Calculated properties

* AlH$_{2}$Br(ads) → AlHBr(ads) + H(ads) on Al-terminated Al$_{3}$Ti(110): rev-vdW-DF2 r(Al···H) of the scissile bond in the transition structure 2.70 Å, abs(ν$_{imag}$) at the TS, rigid slab 490 cm⁻¹, q$_{ads}$(TS), net Bader charge -1.40 e, ZPE difference between transition state and initial state -0.08 eV
* the reaction AlH3(N(CH3)3)* → AlH2(N(CH3)3)* + H* on Al/Sc-terminated Al3Sc(111) precovered with 10.3 Sc per nm², 1.16 nm² cell: rev-vdW-DF2 (remark: the saddle has no imaginary mode on a rigid slab) r(Al···H) of the scissile bond in the transition structure 2.04 Å, q$_{ads}$(TS), net Bader charge -1.70 e, ZPE difference between transition state and initial state -0.04 eV
* dissociation of adsorbed AlHF into adsorbed AlF and H on Ru(0001): rev-vdW-DF2 r(Al···H) of the scissile bond in the transition structure 2.40 Å, abs(ν$_{imag}$) at the TS, rigid slab 418 cm⁻¹, q$_{ads}$(TS), net Bader charge 0.79 e
* the reaction AlH(N(CH3)2)* → Al(N(CH3)2)* + H* on Al/Ni-terminated NiAl(110): rev-vdW-DF2 r(Al···H) of the scissile bond in the transition structure 2.53 Å, abs(ν$_{imag}$) at the TS, rigid slab 338 cm⁻¹, q$_{ads}$(TS), net Bader charge 0.50 e, ZPE difference between transition state and initial state -0.06 eV
* the reaction AlH2(dmap)* → AlH(dmap)* + H* on Cu(111), dmap: 1-dimethylamino-2-propoxide: rev-vdW-DF2 r(Al···H) of the scissile bond in the transition structure 2.07 Å, abs(ν$_{imag}$) at the TS, rigid slab 394 cm⁻¹, q$_{ads}$(TS), net Bader charge 0.44 e
* the reaction AlH(CH3)2Br* → Al(CH3)2Br* + H* on Al-terminated Al3Ta(110): rev-vdW-DF2 r(Al···H) of the scissile bond in the transition structure 2.15 Å, abs(ν$_{imag}$) at the TS, rigid slab 67 cm⁻¹, q$_{ads}$(TS), net Bader charge -1.46 e, ZPE difference between transition state and initial state -0.04 eV
* bond-breaking step that turns adsorbed AlH(CH$_{2}$CHCH$_{2}$) into adsorbed Al(CH$_{2}$CHCH$_{2}$) plus hydrogen adatom on Al/Co-terminated CoAl(110): rev-vdW-DF2 r(Al···H) of the scissile bond in the transition structure 2.36 Å, abs(ν$_{imag}$) at the TS, rigid slab 330 cm⁻¹, q$_{ads}$(TS), net Bader charge 0.15 e, ZPE difference between transition state and initial state -0.04 eV
* reaction AlH3(N(CH3)3)* → AlH2(N(CH3)3)* + H* on Al-terminated θ-CuAl2(001) precovered with 2.2 dmap per nm², 1.83 nm² cell, dmap: 1-dimethylamino-2-propoxide: rev-vdW-DF2 (remark: the saddle has no imaginary mode on a rigid slab; the surface itself rearranges) r(Al···H) of the scissile bond in the transition structure 2.77 Å, q$_{ads}$(TS), net Bader charge -0.68 e, ZPE difference between transition state and initial state -0.11 eV
* AlHF$_{2}$(ads) → AlF$_{2}$(ads) + H(ads) on Al-terminated RuAl(100): rev-vdW-DF2 r(Al···H) of the scissile bond in the transition structure 3.27 Å, abs(ν$_{imag}$) at the TS, rigid slab 178 cm⁻¹, q$_{ads}$(TS), net Bader charge -1.52 e, ZPE difference between transition state and initial state -0.08 eV
* the reaction AlH2Cl* → AlHCl* + H* on Al-terminated γ-TiAl(110): rev-vdW-DF2 r(Al···H) of the scissile bond in the transition structure 2.26 Å, abs(ν$_{imag}$) at the TS, rigid slab 51 cm⁻¹, q$_{ads}$(TS), net Bader charge -1.52 e, ZPE difference between transition state and initial state -0.05 eV
* AlH$_{3}$(N(CH$_{3}$)$_{3}$)(a) → AlH$_{2}$(N(CH$_{3}$)$_{3}$)(a) + H(a) on rhodium(111): rev-vdW-DF2 (remark: it probably has a faster way to split) r(Al···H) of the scissile bond in the transition structure 2.38 Å, abs(ν$_{imag}$) at the TS, rigid slab 377 cm⁻¹, q$_{ads}$(TS), net Bader charge 1.27 e
* the reaction AlH2(Cp)* → AlH(Cp)* + H* on Al/Ir-terminated IrAl(110): rev-vdW-DF2 (remark: the saddle has no imaginary mode on a rigid slab) r(Al···H) of the scissile bond in the transition structure 3.17 Å, q$_{ads}$(TS), net Bader charge 0.14 e, ZPE difference between transition state and initial state -0.07 eV
* reaction AlH(Me-amd)* → Al(Me-amd)* + H* on Al/Rh-terminated RhAl(110), Me-amd: N,N'-dimethylacetamidinate: rev-vdW-DF2 r(Al···H) of the scissile bond in the transition structure 2.61 Å, abs(ν$_{imag}$) at the TS, rigid slab 320 cm⁻¹, q$_{ads}$(TS), net Bader charge 0.94 e, ZPE difference between transition state and initial state -0.04 eV
* AlH$_{3}$(N(CH$_{3}$)$_{3}$)(a) → AlH$_{2}$(N(CH$_{3}$)$_{3}$)(a) + H(a) on molybdenum(110): rev-vdW-DF2 (remark: it probably has a faster way to split) r(Al···H) of the scissile bond in the transition structure 1.90 Å, abs(ν$_{imag}$) at the TS, rigid slab 258 cm⁻¹, q$_{ads}$(TS), net Bader charge 0.00 e, ZPE difference between transition state and initial state -0.05 eV